Simulation summary

CsRbK₂Se₂ (No. 99) was studied in HSE06 (remark: doubtful: it includes the strain energy of another functional's geometry), where its formation energy from the elements equals -1.16 eV per atom.
Within HSE06, Zn₈Se₃Te₅ (No. 156) (remark: doubtful: it includes the strain energy of another functional's geometry) is found to have a formation energy from the elements of -0.68 eV per atom.
Ta₃Mo (No. 225) was studied in PET-OMAD-S (machine-learned potential), where its formation energy from the elements equals -0.06 eV per atom.
β-Lu₂Si₂O₇ was studied in MACE-MPA-0 (machine-learned potential), where its formation energy from the elements equals -3.46 eV per atom.
Within PET-OMAD-S+D3(BJ) (machine-learned potential), AuCN (No. 183) (remark: doubtful: it relaxed to a cell whose proportions differ from the given one's by over 8%) is found to have a formation energy from the elements of 0.47 eV per atom.
Within PET-MAD-S 1.6+D3(BJ) (machine-learned potential), Cd₅ZnSe₄Te₂ (No. 8) is found to have a formation energy from the elements of -0.67 eV per atom.
Within PBEsol, Y₂Hf₃TiIr₄ (No. 21) is found to have a formation energy from the elements of -0.75 eV per atom.
MgZn₂Te₃ (No. 20) was studied in PET-OMat-S (machine-learned potential), where its formation energy from the elements equals -0.60 eV per atom.
Within HSE06, ScRhCuMg (No. 216) is found to have a formation energy from the elements of -0.58 eV per atom.
Li₂MgHgN₂ (No. 160) was studied in LDA (remark: doubtful: it includes the strain energy of another functional's geometry), where its formation energy from the elements equals -0.35 eV per atom.
CdHgS₂ (No. 26) was studied in r2SCAN, where its formation energy from the elements equals -0.52 eV per atom.
Within optB86b-vdW, Pt2AgIn (P4/mmm) is found to have a formation energy from the elements of -0.31 eV per atom.